Simulation summary

Zr12In2SnBi (space group Fm-3) by DFT (r2SCAN) -> formation energy -0.3 eV per atom
Lu$_{2}$InGa$_{2}$N$_{5}$ (space group I4mm, tetragonal) by DFT-PBEsol (remark: doubtful: the gap is so narrow that the bands may be inverted) -> hole mass (harmonic mean over directions) 0.311 m_e
FeCo$_{2}$Pt$_{5}$ (space group Imma, orthorhombic) by DFT-PBEsol -> net magnetic moment 1.1 μB per atom
AgSbTe$_{2}$ (silver antimony telluride) (space group Cmmm, orthorhombic) by DFT (LDA) -> density of states within about 0.2 eV of the Fermi level 0.415 states/eV per atom, mean Fermi velocity 8.015 10⁵ m/s
LaMnAl$_{6}$ (space group P4/mmm, tetragonal), FM ordering by hybrid DFT (HSE06) -> net magnetic moment 0.4 μB per atom
TiTe2 (space group P63mc) by RPA@r²SCAN -> formation energy -0.8 eV per atom [experiment: TiTe2 (P-3m1): formation enthalpy = -50.9 kcal/mol]
Rb$_{3}$CoH$_{6}$ (space group Fm-3m, cubic) by MACE-MPA-0 (machine-learned potential) -> volume 15 Å³ per atom
Sc$_{4}$ZrFe$_{5}$ (space group P4/mmm, tetragonal) by r²SCAN+rVV10 -> spin polarisation near the Fermi level -59.99 %, largest spin moment on one atom 2.688 μB
TiSnS2Se2 (space group C2/m), -0.8% biaxial strain in the (100) plane by vdW-DF -> density of states within about 0.2 eV of the Fermi level 0.208 states/eV per atom
Ga$_{2}$S$_{3}$ (gallium(III) sulfide) (space group Cm, monoclinic), uniaxially strained by -0.8% along [001] by DFT (r2SCAN) -> lattice constant a 16.07 Å, lattice constant b 3.678 Å, lattice constant c 8.904 Å, density 3.264 g/cm³, mean distance to the nearest neighbour 2.237 Å, shortest distance from Ga to its first shell of neighbours 2.183 Å [experiment: unstrained Ga2S3 (α): density = 3.65 g/cm³]
LiZn2ScO4 (space group I-42m), on the lattice of LiZn2GaO4 by DFT-PBEsol -> elastic constant C33 146.9 GPa, elastic constant C44 49.27 GPa, Poisson's ratio (Hill average) 0.402, longitudinal speed of sound in a polycrystal 6.155 km/s, transverse speed of sound in a polycrystal 2.496 km/s, elastic Debye temperature 374.8 K
TiTaFeCo (space group F-43m, cubic), (001) in-plane biaxial strain of -1% by PBEsol+DMFT -> largest lasting moment of a d shell in the paramagnet 0.564 μB, largest instantaneous moment of a d shell 1.735 μB, mass enhancement of the quasiparticles 1.695